Ge migration along the O-Si⁴⁺-O path at the Si(110)/SiO<sub>2</sub> interface (model D, around site 12, Si-O-Si angles 128° and 127°) was studied in PET-MAD (a learned potential), where its defect formation energy E<sub>form</sub>, taking the atom in crystalline silicon as the reference equals 3.89 eV and its energy change ΔE of the diffusion jump equals 0.992 eV.
a (10-12) GB in Ru with interstitial C at site 2 and S substituting for Ru at the compressed site was studied in r²SCAN, where its per-defect segregation energy equals -1.13 eV, its grain boundary expansion equals 1.00 Å and its specific resistance equals 0.7349 fΩ m².
the argon atom migrating along the Si⁰–Si³⁺–O linkage at a thick (001) Si–SiO<sub>2</sub> boundary (entry 7 of model F, Si–Si = 2.35 Å, Si–O–Si = 131°) was studied in HSE06 (VASP, on a learned potential's structure), where its energy change ΔE of the diffusion jump equals -0.525 eV and its energy barrier for the hop equals 0.0439 eV.
Within a tunnelling model on r2SCAN (VASP, relaxed), S substituting for Ge in atomic layer 1 of the interface between amorphous Ti<sub>0.50</sub>Ge<sub>0.50</sub> and Ge (site 1, coordinated by 1 Ti and 4 Ge, sample 1) is found to have a log₁₀ of contact resistivity ρ<sub>c</sub> in Ω-cm² of -9.42.
Within HSE06 (our DFT code, unrelaxed), substitutional P on Si site 1 (2 Ge and 2 Si neighbors) in layer 5 of the a-Ti<sub>0.33</sub>(Si,Ge)0.67/Si<sub>0.5</sub>Ge<sub>0.5</sub> interface (sample 2) is found to have an energy of segregation from the bulk of -0.536 eV and a Φ<sub>Bn</sub> shift of -1.38 eV.
Within LDA (SIESTA, unrelaxed, basis: double-ζ polarised), a Σ5 (210) coincidence site lattice (CSL) boundary in Ir is found to have a specific resistance of 0.4552 fΩ m².
Within PET-MAD (a learned potential, unrelaxed), the As-on-Si defect in atomic layer 3 (site 1, next to 4 Si atoms) of the Si/amorphous Ni<sub>0.50</sub>Si<sub>0.50</sub> junction, sample 1 is found to have an energy of segregation from the bulk of -0.0936 eV.
Within r2SCAN (VASP, relaxed), B for Si in plane 2 (site 2, with 4 Si as neighbours) at a contact of amorphous Ni0.50Si0.50 on Si, sample 1 is found to have an energy of segregation from the bulk of -0.219 eV, a Φ<sub>Bn</sub> shift of 0.191 eV and a dopant-induced volume change of -8.94 Å3.
oxygen on Ta(110) at +2% strain was studied in HSE06 (our DFT code), where its adsorption energy ΔE_O at θ = 1/4 ML equals -5.47 eV, its differential O chemisorption energy (1/4 → 1/2 ML) equals -5.10 eV, its oxygen adsorption energy for the coverage step from 1/2 to 1 ML equals -4.30 eV and its change in work function at a coverage of 1/4 monolayer equals -0.44 eV.
oxygen on the (110) face of tungsten was studied in PET-MAD (a learned potential), where its adsorption energy ΔE_O at θ = 1/4 ML equals -4.81 eV, its differential O chemisorption energy (1/4 → 1/2 ML) equals -4.99 eV, its oxygen adsorption energy for the coverage step from 1/2 to 1 ML equals -4.37 eV and its O–surface stretching frequency at 1/4 ML equals 500 cm^-1.
Within the mean of r2SCAN and BEEF-vdW, O<sub>2</sub> on the oxygen-precovered (111) surface of aluminum (1/2 monolayer O) is found to have an O<sub>2</sub> dissociation activation energy E<sub>a</sub> of 0.00 eV, an energy of dissociative adsorption of O<sub>2</sub> of -10.1 eV and a work function Φ before O<sub>2</sub> reaches the surface of 4.18 eV.
Within PET-MAD (a learned potential), Ga migrating via a Si⁴⁺-O-Si⁴⁺ linkage (across linkage 47, Si-O-Si 167°) in an amorphous SiO<sub>2</sub> network with one oxygen atom missing is found to have a defect formation energy E<sub>form</sub>, taking the atom in crystalline silicon as the reference of 2.61 eV and an energy change ΔE of the diffusion jump of 0.215 eV.
O-covered Hf(0001) under a strain of +3% was studied in r2SCAN (our DFT code), where its adsorption energy ΔE_O at θ = 1/4 ML equals -6.55 eV, its differential O chemisorption energy (1/4 → 1/2 ML) equals -6.37 eV and its O–surface stretching frequency at 1/4 ML equals 438 cm^-1.
the second structural variant of the Σ17(410) grain boundary in copper was studied in PET-MAD (a learned potential), where its γ<sub>GB</sub> equals 1.22 J/m^2 and its grain boundary expansion equals 0.255 Å.
Within HSE06 + SOC (our DFT code), an amorphous Ti<sub>0.33</sub>(Si,Ge)0.67 contact to Si<sub>0.5</sub>Ge<sub>0.5</sub> (sample 2) with one Ge atom in the film (site 1, coordinated to 1 Ti and 4 Ge) replaced by B is found to have an energy of segregation from the bulk of -0.0139 eV and a Φ<sub>Bn</sub> shift of 0.120 eV.
Within a tunnelling model on r2SCAN (VASP, unrelaxed), the Se-on-Si defect in atomic layer 1 (site 1, next to 4 Si atoms) of the Si/amorphous Ni<sub>0.50</sub>Si<sub>0.50</sub> junction, sample 3 is found to have a log₁₀ of contact resistivity ρ<sub>c</sub> in Ω-cm² of -9.42.
S hopping along Si⁰-Si²⁺-CH2(for O) at a Si(110)/SiO2 interface, model H (entry 20: Si-Si 2.40 Å, Si-O-Si 129°) at +3.0% strain was studied in HSE, where its energy change ΔE of the diffusion jump equals 1.11 eV and its energy barrier for the hop equals 3.62 eV.
a Σ3(112) boundary in molybdenum with O occupying interstitial void 2 and S substituting for Mo at the compressed site was studied in PET-MAD (a learned potential), where its per-defect segregation energy equals -1.80 eV and its grain boundary expansion equals 1.75 Å.
Within a tunnelling model on r2SCAN (VASP, relaxed, k points: 4), the B-on-Si defect in atomic layer 4 (site 1, next to 4 Si atoms) of the Si/amorphous Ti<sub>0.50</sub>Si<sub>0.50</sub> junction, sample 6 is found to have a log₁₀ of contact resistivity ρ<sub>c</sub> in Ω-cm² of -9.31.
O hopping along O-Si⁴⁺-O in amorphous SiO2, model A (around 79: Si-O-Si 137° and 138°) at -3.0% strain was studied in PET-MAD (a learned potential), where its energy change ΔE of the diffusion jump equals -0.0497 eV and its energy barrier for the hop equals 1.15 eV.
the P jump along Si(0)-Si(2+)-O in model A of the SiO<sub>2</sub>/Si(001) interface (entry 50, Si-Si distance 2.35 Å, Si-O-Si angle 148°) with a net charge of +1 was studied in r2SCAN (CP2K, on a learned potential's structure), where its form. energy (ref. atom in c-Si and same-charge host) equals 1.75 eV and its energy barrier for the hop equals 1.26 eV.
a (10-12) ruthenium grain boundary with oxygen atoms occupying interstices 1 and 3 was studied in PET-MAD (a learned potential), where its per-defect segregation energy equals -1.52 eV, its γ<sub>GB</sub> equals -2.10 J/m^2 and its grain boundary expansion equals 1.18 Å.
a (10-11) grain boundary in ruthenium with phosphorus occupying interstitial position 3 was studied in PET-MAD (a learned potential), where its per-defect segregation energy equals 0.0827 eV and its grain boundary expansion equals 1.02 Å.
Within r2SCAN (our DFT code, on a learned potential's structure), a 2-fold supercell of the (10-13) grain boundary in ruthenium containing a monovacancy at the expanded site is found to have a specific resistance of 0.4759 fΩ m².